First-principles data

a-Al2O3 with a surface OH coverage of 7.2 per nm², reaction OH* + PhSH → SPh* + H2O (PhSH = benzenethiol), 1.11 nm² supercell by rev-vdW-DF2//r²SCAN+rVV10 (remark: r2SCAN+rVV10 missed its lab check on barriers; a lower path may exist; one patch of a glass that a learned potential made; the slab has a lower form) → activation energy E_a referenced to the adsorbed state 0.79 eV, transition-state energy relative to the separated reactants -0.19 eV
non-crystalline Si3N4 with 4.3 surface NH2 and 4.3 surface NH per square nanometer, reaction N-H* + RuCpEt(CO)2 → N-Ru(C5H5)(CO)2* + C2H6 (RuCpEt(CO)2 = dicarbonyl(cyclopentadienyl)(ethyl)ruthenium), 1.16 nm² supercell by r²SCAN+rVV10 (remark: this method missed its lab check on barriers; its edge-sharing tetrahedra may be unusually reactive; one patch of a glass that a learned potential made; the slab has a lower form) → activation energy E_a referenced to the adsorbed state 2.24 eV, transition-state energy relative to the separated reactants 1.43 eV
clean Si(001)-(2×1) with a top layer of Ge, reaction SiHCl3(g) → SiHCl2* + Cl* (dissociative adsorption; the two halves go to the two atoms of one dimer) at whichever two nearby dimer atoms give the lowest path (bare Ge and bare Ge), 2.36 nm² surface cell by RPBE//r²SCAN+rVV10 (remark: r2SCAN+rVV10 missed its lab check on barriers) → E_a (relative to the adsorbed state) 0.51 eV, transition-state energy relative to the separated reactants 0.67 eV, reverse barrier 1.35 eV, energetic span δE, max(E_j − E_i) with state j after state i 0.67 eV
(01-12) surface of InF3, ligand transfer F* + Hhfac → hfac* + HF, which hands hfac to a top In atom (originally bonded to 6 F), 1.17 nm² surface cell by HSE06-D3(BJ)//r²SCAN+rVV10 (remark: r2SCAN+rVV10 missed its lab check on barriers) → activation energy E_a, referenced to the adsorbed state 0.58 eV, transition-state energy relative to the separated reactants -0.22 eV, E_TS − E_products(ads) 0.30 eV